## reaction chd* → cyclo[CH2CHCHCHCHCH]* + H* on Mo(110) precovered with 1.7 PhEt per nm², 1.75 nm² cell, PhEt: ethylbenzene, chd: 1,3-cyclohexadiene
harmonic transition-state theory on rev-vdW-DF2 results
remark: this method missed its lab check on clean surfaces' barriers; the layer rearranges into a higher form than its reference, and a lower one may exist; the search may have missed a lower arrangement of the layer; any barrier to entering the layer is left out; may be too fast, as any rise to the separated fragments isn't counted
log10 of the reaction probability per collision from the gas (300 °C, if the layer doesn't block it): 0.0

## reaction Ru(hfac)2(CO)2* → Ru(hfac)2(CO)* + CO* on Ru(0001) precovered with 3.8 CO per nm², 1.59 nm² cell, hfac: hexafluoroacetylacetonate
harmonic transition-state theory on optB88-vdW//rev-vdW-DF2 results
remark: the same calculation in rev-vdW-DF2 missed its lab check on clean surfaces' barriers; any barrier to entering the layer is left out; may be too fast, as any rise to the separated fragments isn't counted
log10 of the reaction probability per collision from the gas (300 °C, if the layer doesn't block it): 0.0

## bond cleavage in H<sub>2</sub>O<sub>2</sub>* yielding OOH* and H* on the (111) facet of Rh after preadsorption of 1.9 C5H4Et per nm², in-plane cell area 1.57 nm²
harmonic transition-state theory on optB88-vdW//rev-vdW-DF2 results
remark: the same calculation in rev-vdW-DF2 missed its lab check on clean surfaces' barriers; any barrier to entering the layer is left out; may be too fast, as any rise to the separated fragments isn't counted; a reactant or product has no intact minimum
log10 of the reaction probability per collision from the gas (300 °C, if the layer doesn't block it): -0.3

## the reaction Ir(CH2CHCHCH2)(Cp)* → Ir(CH2CHCCH2)(Cp)* + H* on Ir(111) precovered with 1.9 (Cp) per nm², 1.61 nm² cell
harmonic transition-state theory on r²SCAN+rVV10//rev-vdW-DF2 results
remark: the same calculation in rev-vdW-DF2 missed its lab check on clean surfaces' barriers; the layer has a lower arrangement that the search missed; any barrier to entering the layer is left out; may be too fast, as any rise to the separated fragments isn't counted
log10 of the reaction probability per collision from the gas (300 °C, if the layer doesn't block it): 0.0